DFT (r2SCAN) predicts that Ta4Mo2Ga3C3 (C2/c) has a per-atom electron population of the occupied Ta(5d) states of 3.9, a DOS-weighted average of E − EF over occupied Ta 5d states of -3.77 eV, a per-atom electron population of the occupied Mo(4d) states of 5.2, a DOS-weighted average of E − EF over occupied Mo 4d states of -3.42 eV, a per-atom electron population of the occupied Ga(4s) states of 1.1 and a DOS-weighted average of E − EF over occupied Ga 4s states of -6.96 eV. DFT (r2SCAN) predicts that Th2PON (P3m1) has a per-atom electron population of the occupied O(2p) states of 4.7, an oxygen 2p band centre (filled states only, valence band top at zero) of -4.18 eV, a per-atom electron population of the occupied N(2p) states of 3.9 and a nitrogen 2p band centre (filled states only, valence band top at zero) of -2.04 eV. r2SCAN+U+rVV10 gives HgInVCl6 (C2) a per-atom electron population of the occupied Hg(5d) states of 10, a mercury 5d band centre (filled states only, valence band top at zero) of -3.75 eV, a per-atom electron population of the occupied In(5s) states of 0.8, an indium 5s band centre (filled states only, valence band top at zero) of -7.74 eV, a per-atom electron population of the occupied In(5p) states of 1.4 and a per-atom electron population of the occupied V(3d) states of 3.4. DFT (r2SCAN) gives SrPdP (I41md) a per-atom electron population of the occupied Pd(4d) states of 9.4, a DOS-weighted average of E − EF over occupied Pd 4d states of -3.22 eV, a per-atom electron population of the occupied P(3p) states of 4.2 and a DOS-weighted average of E − EF over occupied P 3p states of -2.81 eV. DFT (r2SCAN) predicts that TaMn2FeC (P4/mmm) has a per-atom electron population of the occupied C(2p) states of 3.4 and a DOS-weighted average of E − EF over occupied C 2p states of -5.56 eV. DFT (r2SCAN) gives SrNiRuP2 (I-4m2) a per-atom electron population of the occupied Ni(3d) states of 8.9, a DOS-weighted average of E − EF over occupied Ni 3d states of -2.76 eV, a per-atom electron population of the occupied Ru(4d) states of 7.5, a DOS-weighted average of E − EF over occupied Ru 4d states of -3.51 eV, a per-atom electron population of the occupied P(3p) states of 3.9 and a DOS-weighted average of E − EF over occupied P 3p states of -4.48 eV. DFT (r2SCAN) predicts that NaLiPdSe2 (Cmc21) has a per-atom electron population of the occupied Pd(4d) states of 9.0, a palladium 4d band centre (filled states only, valence band top at zero) of -2.59 eV, a per-atom electron population of the occupied Se(4p) states of 4.8 and a selenium 4p band centre (filled states only, valence band top at zero) of -2.60 eV. r2SCAN+rVV10 predicts that C11H18BNO5 (P21) has a per-atom electron population of the occupied C(2p) states of 2.8, a carbon 2p band centre (filled states only, valence band top at zero) of -4.25 eV, a per-atom electron population of the occupied H(1s) states of 0.6, a hydrogen 1s band centre (filled states only, valence band top at zero) of -5.55 eV, a per-atom electron population of the occupied B(2p) states of 1.3 and a boron 2p band centre (filled states only, valence band top at zero) of -4.27 eV.